crystal & case & functional & remark & result \\
\hline
amorphous Al₂O₃ surface with an OH density of 7.2 nm⁻² & reaction [C3H4F3S]* + MoCl5 → Cl* + [C3H4F3S]MoCl4 at a full inhibitor layer of CF3C2H4SH (bound by CF3C2H4SH + OH* → C3H4SF3* + H2O; 2.7 per nm²), 1.11 nm² cell & HSE06-D3(BJ)//r²SCAN+rVV10 & not checked against measurements; one patch of a glass that a learned potential made; the slab has a lower form & E(separated products) − E(separated reactants) -0.66 eV \\
HCl_ads → Cl_ads + H_ads on Al₃Ta(110), Al-terminated & - & r²SCAN+rVV10//rev-vdW-DF2 & not checked against measurements & reaction energy with each species adsorbed separately -1.33 eV \\
GaN(0001), with three F for every four top Ga atoms & etch step *GaF2 + HCl(g) → *GaF2-Cl + H (on 1 N) (HCl splitting its H-Cl bond), 1.05 nm² cell & r²SCAN+rVV10 & not checked against measurements; other bonds change too; the polar slab has an unscreened field & reaction energy ΔEr from the isolated reactants to the product -1.02 eV \\
clean Cu(111) surface & reaction toluidine → C7H8N* + H* (by N-H scission; toluidine = p-toluidine), 0.88 nm² cell & RPBE//r²SCAN+rVV10 & not checked against measurements & reaction energy to the adsorbed products relative to the separated reactants (annealed surface) 1.42 eV \\